DFT results

Calculations on a Ga atom (bonded to 6 O; 3.67 Å from the defect) at interstitial H (charge -1; as H on metal; nearest metals Ga at 1.5 Å, Ga at 2.7 Å, Ga at 2.8 Å, Ga at 2.9 Å and Ga at 3.1 Å) in amorphous ternary oxide containing indium and gallium in a mole ratio of 1 to 5 with LAK on r²SCAN geometries (remark: such values missed their lab check; a learned potential made the glass; usually not the lowest form at this charge; the sign means little, as η is near 1) yield a quadrupole coupling C_Q of ⁷¹Ga of 16.0 MHz.
Calculations on a Ga atom (bonded to 4 O at 1.80 to 1.94 Å) in amorphous Ga-Zn oxide (Ga:Zn = 5:1) (defect-free, quenched sample 8) with HSE06 on r²SCAN geometries (remark: such values missed their lab check; a learned potential made the glass) yield a quadrupole coupling C_Q of ⁷¹Ga of 18.1 MHz.